DFT results

PW91 run on Mg2Cd2S2TeSe [Pm] finished: CBM effective mass = 0.17 m_0
DFT (r2SCAN) run on PdNiGe2 [Pmn2_1], (100) facet, 3.5 Å film finished: average DOS within approximately ±0.2 eV of the Fermi level = 0.542 states/eV per atom
hybrid DFT (HSE06) run on ordered Hf0.5Zr0.5S2 [C2/m] finished: calculated energy gap = 1.50 eV
PBE+D3(BJ) run on Bi3Se4 [R-3m], sheet, 1 layer finished: formation energy from the elements = -0.27 eV per atom
DFT (PBEsol) run on ordered W0.5Mo0.5N [P3m1], neutral Vac_Mo, 36-atom cell finished: average DOS within approximately ±0.4 eV of the Fermi level = 0.548 states/eV per atom
rVV10 run on MoSSe [Pnma], sheet, 4 layers finished: E_vac − E_CBM = 4.35 eV
DFT (r2SCAN) run on In2O3 [C2/m], (100) surface, 17.4 Å film finished: specific surface energy = 0.96 J/m²
HSE06@PBE run on As4S3Se3 [Cm], sheet, 2 layers finished: calculated energy gap = 1.39 eV [experiment: bulk As4S3Se3 (amorphous): optical gap 2.0 eV]
DFT (PBEsol) run on PbSnS2 [Amm2], neutral S_Pb, 24-atom cell (remark: doubtful: the moment doesn't fit the electron count, so bands are partly filled on this k-mesh) finished: calculated gap between the highest occupied and lowest unoccupied levels = 0.000 eV
DFT (PBE) run on Ti4InAlN2 [P-6m2], neutral Vac_Ti (site 1 of 2), 32-atom cell, from the pure elements finished: formation energy = 3.36 eV
DFT (r2SCAN) run on Sn2GeSiO8 [C2] finished: average distance between Ge and its 4 nearest neighbours = 1.755 Å, average distance between Sn and its 4 nearest neighbours = 1.949 Å
DFT (r2SCAN) run on α-quartz silica [P3_221], (0001) facet, 9.1 Å film finished: E_vac − E_CBM = 4.29 eV [experiment: SiO2 (amorphous): electron affinity 0.9 eV (300 K, approximate)]
PET-MAD-S 1.6 (machine-learned potential) run on BiSbSeTe2, neutral Vac_Bi in a sheet, 35-atom cell, from the pure elements finished: formation energy = 2.15 eV
DFT-LDA run on sodium thioarsenate [I-43m], (001) facet, 7.0 Å film (remark: doubtful: it includes the strain energy of another functional's geometry) finished: specific surface energy = 0.45 J/m²
DFT (PBEsol) run on B2 iron rhodium, (110) facet, 12.6 Å film finished: average nearest-neighbour interatomic distance = 2.539 Å, film thickness measured between the outermost atomic centers = 10.60 Å, shortest nearest-neighbor distance = 2.478 Å
DFT (r2SCAN) run on Sn4As3 [R-3m], (10-11) surface, 10.6 Å film (remark: doubtful: it includes the strain energy of another functional's geometry) finished: specific surface energy = 0.49 J/m²